Relaxed structures from a DFT study of the reaction WOF4* → WOF3* + F* on Si-terminated tetragonal WSi2(112) precovered with 7.2 H per nm²

They can include metastable forms and reference structures, such as a clean host or a free molecule. Learned potentials proposed many of the starting structures, and made any amorphous part.

A slab (H9Si60W24), relaxed in rev-vdW-DF2 with the first 48 atoms held:
93
Lattice="12.8777 0 0 -3.2607 9.6582 0 0 0 27.5" pbc="T T F"
Si 3.079 3.092 6
Si 9.518 3.092 6
Si -0.154 6.311 6
Si 6.285 6.311 6
Si 3.051 9.531 6
Si 9.49 9.531 6
Si 5.51 2.3 6.67
Si 11.949 2.3 6.67
Si 2.276 5.519 6.67
Si 8.715 5.519 6.67
Si -0.957 8.739 6.67
Si 5.482 8.739 6.67
W 1.479 1.485 7.322
W 7.918 1.485 7.322
W 4.685 4.705 7.322
W 11.124 4.705 7.322
W 1.451 7.924 7.322
W 7.89 7.924 7.322
Si 3.887 0.671 7.973
Si 10.326 0.671 7.973
Si 0.654 3.89 7.973
Si 7.093 3.89 7.973
Si 3.86 7.109 7.973
Si 10.299 7.109 7.973
Si 3.085 3.098 8.643
Si 9.524 3.098 8.643
Si -0.148 6.317 8.643
Si 6.29 6.317 8.643
Si 3.057 9.537 8.643
Si 9.496 9.537 8.643
W 5.493 2.283 9.294
W 11.932 2.283 9.294
W 2.26 5.503 9.294
W 8.699 5.503 9.294
W -0.973 8.722 9.294
W 5.465 8.722 9.294
Si 1.462 1.468 9.946
Si 7.901 1.468 9.946
Si 4.668 4.688 9.946
Si 11.107 4.688 9.946
Si 1.435 7.907 9.946
Si 7.874 7.907 9.946
Si 3.893 0.676 10.616
Si 10.332 0.676 10.616
Si 0.66 3.896 10.616
Si 7.099 3.896 10.616
Si 3.866 7.115 10.616
Si 10.304 7.115 10.616
W 3.084 3.079 11.273
W 9.535 3.082 11.281
W -0.165 6.326 11.274
W 6.27 6.33 11.287
W 3.052 9.512 11.292
W 9.487 9.521 11.292
Si 2.26 5.529 11.84
Si 5.504 2.289 11.888
Si 11.94 2.293 11.882
Si 8.714 5.515 11.883
Si -0.97 8.737 11.89
Si 5.468 8.738 11.895
Si 1.472 1.467 12.786
Si 7.916 1.465 12.757
Si 4.694 4.658 12.758
Si 11.104 4.662 12.804
Si 1.442 7.907 12.781
Si 7.883 7.902 12.777
W 7.117 3.898 13.122
W 3.912 0.687 13.235
W 10.348 0.696 13.238
W 0.671 3.907 13.163
W 10.299 7.122 13.234
W 3.872 7.129 13.282
Si 3.128 3.008 13.885
Si 9.495 3.043 13.888
Si 6.306 6.217 13.886
Si -0.159 6.271 13.863
Si 3.071 9.504 13.89
Si 9.515 9.499 13.886
Si 2.446 5.311 14.261
Si -0.694 2.187 14.5
Si 5.826 2.178 14.514
Si 8.892 5.362 14.502
Si 5.773 8.544 14.515
Si -0.741 8.589 14.506
H 3.817 0.365 14.956
H 10.189 0.439 14.963
H 10.178 6.89 14.964
H 3.896 6.959 15.032
H 5.682 2.155 16.014
H 12.092 2.2 16.004
H 8.799 5.358 15.999
H 5.676 8.534 16.011
H -0.859 8.571 16.001
